F occupying the oxygen site in a-InGaZnO₄, charge -1, as a fluoride ion, with two electrons trapped near it, with F bonded to In at 2.26 Å, In at 2.27 Å, In at 2.43 Å / r²SCAN (remark: a learned potential made the glass; in a larger cell the conduction band may take its electrons) / highest harmonic wavenumber of the defect's atoms, with the host held: 313 cm-1 / Bader charge of that F: -0.81 e
F on O's site in amorphous In-Ga oxide (In:Ga = 1:5), charge +1, as a fluoride ion, with F bonded to Ga at 1.86 Å, Ga at 2.11 Å / r²SCAN (remark: a learned potential made the glass) / highest harmonic wavenumber of the defect's atoms, with the host held: 458 cm-1 / Bader charge of that F: -0.78 e
F on O's site in amorphous In-Ga-Zn oxide (In:Ga:Zn = 1:3:2), charge +1, as a fluoride ion, with F bonded to Ga at 1.95 Å, Ga at 2.12 Å, Ga at 2.18 Å / r²SCAN (remark: a learned potential made the glass) / highest harmonic wavenumber of the defect's atoms, with the host held: 412 cm-1 / Bader charge of that F: -0.79 e
O interstitial in amorphous In₂O₃, charge -2, as an oxide ion, with O bonded to In at 2.02 Å, In at 2.05 Å, In at 2.08 Å / r²SCAN (remark: a learned potential made the glass) / highest harmonic wavenumber of the defect's atoms, with the host held: 693 cm-1 / Bader charge of that O: -1.29 e
interstitial O in a non-crystalline In-Ga-Zn mixed oxide (In:Ga:Zn = 4:1:1 by moles of metal), charge -2, as an oxide ion, with O bonded to Ga at 1.94 Å, In at 2.14 Å, In at 2.14 Å / r²SCAN (remark: a learned potential made the glass) / highest harmonic wavenumber of the defect's atoms, with the host held: 536 cm-1 / Bader charge of that O: -1.30 e
one F atom replacing one O atom in amorphous In-Ga-Zn oxide (In:Ga:Zn atomic ratio 3:1:2), charge -1, as a fluoride ion, with two electrons trapped near it, with F bonded to In at 2.08 Å, In at 2.43 Å / r²SCAN (remark: a learned potential made the glass; in a larger cell the conduction band may take its electrons; the ion has left its site, so it's more like an interstitial near a neutral vacancy) / highest harmonic wavenumber of the defect's atoms, with the host held: 385 cm-1 / Bader charge of that F: -0.80 e
interstitial F in amorphous In-Zn oxide (In:Zn = 1:2), charge -1, as a fluoride ion, with F bonded to Zn at 2.08 Å, Zn at 2.26 Å, Zn at 2.29 Å, Zn at 2.31 Å / r²SCAN (remark: a learned potential made the glass) / highest harmonic wavenumber of the defect's atoms, with the host held: 294 cm-1 / Bader charge of that F: -0.80 e
substitutional F on the O site in amorphous In-Zn-O (In:Zn = 2:1), q = +1, fluoride, d(F–In) = 2.22 Å, d(F–Zn) = 2.26 Å, 2.37 Å / r²SCAN (remark: a learned potential made the glass) / highest harmonic wavenumber of the defect's atoms, with the host held: 282 cm-1 / Bader charge of that F: -0.81 e
N on O's site in amorphous In-Zn oxide (In:Zn = 1:5), charge -1, as a nitride ion, with N bonded to Zn at 1.87 Å, Zn at 1.87 Å, Zn at 1.88 Å, In at 2.19 Å / r²SCAN (remark: a learned potential made the glass) / highest harmonic wavenumber of the defect's atoms, with the host held: 700 cm-1 / Bader charge of that N: -1.50 e
one F atom replacing one O atom in amorphous In-Ga-Zn oxide (In:Ga:Zn atomic ratio 1:1:2), charge -1, as a fluoride ion, with two electrons trapped near it, with F bonded to Zn at 2.05 Å, In at 2.13 Å / r²SCAN (remark: a learned potential made the glass; in a larger cell the conduction band may take its electrons) / highest harmonic wavenumber of the defect's atoms, with the host held: 394 cm-1 / Bader charge of that F: -0.80 e
F on O's site in amorphous Ga-Zn oxide (Ga:Zn = 5:1), charge +1, as a fluoride ion, with F bonded to Ga at 1.80 Å, Ga at 1.98 Å / r²SCAN (remark: a learned potential made the glass) / highest harmonic wavenumber of the defect's atoms, with the host held: 592 cm-1 / Bader charge of that F: -0.78 e
interstitial Cl in amorphous In-Ga oxide (In:Ga = 3:1), charge -1, as a chloride ion, with Cl bonded to In at 2.59 Å, In at 2.61 Å, In at 2.69 Å, In at 2.95 Å / r²SCAN (remark: a learned potential made the glass) / highest harmonic wavenumber of the defect's atoms, with the host held: 258 cm-1 / Bader charge of that Cl: -0.69 e